Simulation summary

| formula | system | method | remark | result |
|---|---|---|---|---|
| α-quartz GeO2 | Ni atom occupying a Ge lattice site (Ni_{Ge}) | r²SCAN | this charge state isn't settled | Bader charge of the Ni atom in charge state +5 1.42 e; Bader charge of the Ni atom in charge state +3 1.45 e; Bader charge of the Ni atom in charge state 0 1.64 e; Bader charge of the Ni atom in charge state -1 1.58 e; Bader charge of the Ni atom in charge state -2 1.33 e |
| Ni(111) with an adatom | added Ni atom (originally bonded to 3 Ni) carrying 1 CH3COO, lateral cell area of 1.30 nm² | r2SCAN+rVV10 | - | Bader partial charge on the nickel atom 0.41 e; net Bader charge of all ligands -0.65 e; Δz(Ni), outward positive 0.01 Å; shortest bond distance from the Ni atom to the surface 2.27 Å; remaining back-bond count of the Ni atom to the surface 3 |
| (10-14) surface of NiCl2 with one extra NiCl2 unit | added Ni atom (originally bonded to 4 Cl) carrying 2 I (the surface has 2 Cl fewer), lateral cell area of 1.44 nm² | r2SCAN+rVV10 | a lower magnetic state may exist | Bader partial charge on the nickel atom 0.83 e; net Bader charge of all ligands -0.61 e; Δz(Ni), outward positive 0.37 Å; shortest bond distance from the Ni atom to the surface 2.20 Å; remaining back-bond count of the Ni atom to the surface 2 |